Simulation summary

Compound, Symmetry, System, Method, Remark, Result
H₂S adsorbate on a clean RuO₂(110) substrate, -, "intact molecule, surface coverage 0.85 nm^-2", vdW-DF2, "at best metastable, as a reacted form is lower in r2SCAN+rVV10", length of the shortest adsorbate-to-surface S-Ru bond 2.55 Å
gas-phase dissociative attachment (e + Ni(CO)₂(N₂) → CO + Ni(CO)(N₂)⁻), -, -, B2GP-PLYP-D3(BJ)//ωB97X-D3(BJ), not checked against measurements; the double hybrid and the other functionals disagree; spin-contaminated, 0 K thermochemical threshold energy 3.24 eV
a-InGaO (In:Ga = 2:1), -, "In atom (bonded to 6 O at 2.10 to 2.39 Å), melt-quench model no. 1, without defects", r²SCAN with semicore states, "such values missed their lab check, which had only other elements; a learned potential made the glass", ¹¹⁵In NQCC (C_Q) -157 MHz
"AlN(0001) with every outermost Al atom capped, 75% by NH₂ and 25% by NH₃", -, "reaction Mo(MeCp)(CO)2(NO) → Mo(MeCp)(CO)(NO)* + CO (Mo(MeCp)(CO)2(NO) = dicarbonyl(methylcyclopentadienyl)(nitrosyl)molybdenum), supercell area 1.00 nm², p_gas = 10 Pa", transition-state theory on HSE06-D3(BJ)//r²SCAN+rVV10, r2SCAN+rVV10 missed its lab check on sticking probabilities; the polar slab has an unscreened field, "Arrhenius activation energy of the reaction from the adsorbed state at 250 °C 1.70 eV; lg(k/s⁻¹) for the reaction starting from the adsorbed state, 250 °C -3.6; log10(k_−1/s⁻¹) for the reverse step at 250 °C 4.9; base-10 logarithm of the reactive sticking coefficient, 250 °C -15.2"
gas-phase ion-pair formation e⁻ + Hf(NH2)(NMe2)3 → Hf(NH2)(NMe2)2⁺ + NMe2⁻ + e⁻, -, -, PBE0-D3(BJ)//ωB97X-D3(BJ), not checked against measurements, 0 K thermochemical threshold energy 8.93 eV
beta-Ga2O3, C2/m, "Ag on Ga's site, in its lowest form at each charge", DD-r²SCAN, the supercell may bias an open shell's anisotropy; not checked against measurements, "minimum principal component of the elastic dipole tensor, charge state +1, Fermi level at the valence band maximum (positive for expansion) 2.9 eV; median eigenvalue of P_ij for q = +1 and E_F = E_v (positive = lattice expansion) 5.1 eV; largest elastic dipole eigenvalue at charge +1, Fermi energy at the valence-band maximum (positive if the lattice expands) 10.2 eV"
diamond cubic elemental silicon, Fd3̄m, "single vacancy neighboring O at an interstitial site, charge +1, spin 1/2, about C2v symmetry, nucleus: Si with 3 Si at 2.32 to 2.33 Å, with the most spin, mean of 2 alike", r²SCAN on HSE06 geometries, the isotropic part lacks core polarization, isotropic hyperfine constant a(²⁹Si) -115 MHz; ²⁹Si anisotropic hyperfine parameter b (with A∥ = a + 2b) -38.4 MHz
monoclinic HfO2, P21/c, "Sn on Hf's site, charge -2, no free-carrier scattering, averaged over directions", HSE06 (partly with r²SCAN force constants) + T-matrix and Boltzmann transport, the same calculation in r2SCAN missed its lab check on dopants that give free carriers; the defect's scattering is probably a little low; the host's anharmonic force constants fit less well than usual, n_defect for a 10% reduction in κ_L at 300 K 5.1e+19 cm^-3; n_defect for a 50% reduction in κ_L at 300 K 7.3e+20 cm^-3